Simulation summary

HSE06-D3(BJ)//r²SCAN+rVV10 run on amorphous SiO2 surface bearing 4.1 OH groups per nm², bis(acetylacetonato)dicarbonylruthenium adsorbed on a full inhibitor layer of acetic acid (bound by AcOH + OH* → C2H3O2* + H2O; 3.4 per nm²), slab cell with a surface area of 1.45 nm² (remark: not checked against measurements; crowded by its periodic images; one patch of a glass that a learned potential made; the slab has a lower form) finished: energy change on adsorption of the intact molecule (negative if bound) = -1.06 eV
PBEsol on HSE06 geometries run on c-In2O3, Cr incorporated on the In sublattice, charge +1, spin 1, on the In site with 6 O at a mean 2.19 Å, about C2 symmetry, nucleus: In with 6 O at 2.12 to 2.32 Å, 3.37 Å from the atom with the most spin, mean of 2 alike (remark: the isotropic part lacks core polarization) finished: ¹¹⁵In isotropic hyperfine constant = 41.6 MHz, anisotropic ¹¹⁵In hyperfine interaction constant b (A∥ = a + 2b) = 1.17 MHz
GGA-PBEsol run on Al [Fm-3m], Rh on Al's site (remark: this method missed its lab check) finished: trace of the relaxation volume tensor = -9.4 Å3, biaxial strain coefficient of the formation energy, (111) plane, tensile strain positive = 54 meV/%, strain derivative of the defect formation energy under uniaxial tension along [100] = 14 meV/%
r²SCAN+rVV10 run on amorphous Al2O3 with 7.2 OH per nm², trimethylaluminium adsorbed on a full inhibitor layer of bis(dimethylamino)dimethylsilane (bound by SiMe2(NMe2)2 + H* → SiC4H12N* + C2H7N; 1.8 per nm²), less one molecule per cell,, 1.11 nm² cell (remark: not checked against measurements; includes a rearrangement of the surface; one patch of a glass that a learned potential made; the slab has a lower form) finished: energy change on adsorption of the intact molecule (negative if bound) = -1.81 eV
r²SCAN run on a regular Si-N bond near the interface of Si2N2O on Si(001), 2.2 Å into the amorphous Si2N2O from interface 1, total charge 0, reaction: Si-N + HF → Si-F + H-N (remark: one path at one site in one model; the bonds that change differ from those named; may include a change elsewhere in the stack; not checked against measurements) finished: EIS − E(site⁰) − E(HF, gas) = 0.78 eV, final-state energy, EFS, with the bare neutral site and HF in the gas phase as the energy zero = -1.05 eV
r²SCAN run on monoclinic ZrO2 [P2_1/c, no. 14], Mg incorporated on the Zr sublattice next to the H interstitial, charge -1, C1 symmetry, local vibrational mode: the 2nd highest of 2, a bend or wag of H across its bond to O finished: H→D isotope shift of the defect's harmonic vibrational frequency = -307.0 1/cm, harmonic frequency ratio r = ω(H)/ω(D) for deuterium substitution of the defect's hydrogen = 1.377
harmonic transition-state theory on r²SCAN+rVV10//rev-vdW-DF2 run on elementary step CH3CH(CH3)NCH2* → CH3CH(CH3)NCH* + H* at the Al/Ni-terminated (110) surface of NiAl (remark: the same calculation in rev-vdW-DF2 missed its lab check on barriers) finished: lg(k_fwd/s⁻¹) at 200 °C = 11.6, lg(k_fwd/s⁻¹) at 300 °C = 11.9, lg(k_fwd/s⁻¹) at 400 °C = 12.0, log10(k_rev/s⁻¹) at 300 °C, per site at unit coverages = 7.3, log10 of the reaction probability per incident gas molecule at 300 °C = 0.0
r²SCAN run on amorphous indium gallium zinc oxide with an atomic ratio of In:Ga:Zn = 4:2:3, O atom (bonded to 1 In, 1 Ga and 1 Zn; 2.75 Å from the defect) at an O vacancy (charge +2; the missing O was bonded to 2 In, 1 Ga and 1 Zn; nearest metals Zn at 2.0 Å, In at 2.3 Å, In at 2.4 Å, Ga at 2.5 Å and Ga at 2.7 Å) (remark: such values missed their lab check; a learned potential made the glass) finished: ¹⁷O QCC (C_Q) = 4.85 MHz, electric field gradient asymmetry parameter = 0.05
rev-vdW-DF2 run on MoCl5 surface species on a Mo3Si(110) slab with silicon termination (remark: this method missed its lab check) finished: E_ads (negative if bound) = -3.71 eV, E_f [reference phases: Mo(s), HCl(g), H2(g)] = -4.38 eV
RPBE//rev-vdW-DF2 run on elementary step SiHCl3* → SiCl3* + H* on the Si termination of tetragonal MoSi2(112) at 12.1 nm⁻² O precoverage, lateral cell area: 1.24 nm² (remark: the layer has a lower arrangement that the search missed; the surface itself rearranges; may include a further rebuilding of the surface; only an estimate, as no saddle converged) finished: transition-state energy relative to the gas-phase reactant = 1.60 eV
HSE run on C [Fd-3m], interstitial Fe (remark: a lower state may be missing; less sure for a partly filled d or f shell; the host's gap may be too narrow; this method missed its lab check) finished: ε(+/0) − Ev = 1.50 eV, Ec − ε(+/0) = 3.80 eV, ε(0/−) − Ev = 3.55 eV, Ec − ε(0/−) = 1.75 eV, ε(−/2−) − Ev = 4.95 eV, Ec − ε(−/2−) = 0.35 eV
transition-state theory on rev-vdW-DF2 on r²SCAN+rVV10 geometries run on Si30C10O55H30 model of organosilicate glass (SiCOH) with a methyl-to-silicon ratio of 1:3, one CO2 molecule (remark: not checked against measurements; the glass is a bond-switching model; may hold only below about 10^5 Pa; uncertain by an order of magnitude or more; a real film may be far more permeable; in some cells one of the path's saddles is unconfirmed, so the barrier may be too low) finished: log10 P (P in mol m⁻¹ s⁻¹ Pa⁻¹, dilute gas, 25 °C, median of 5 cells) = -22.1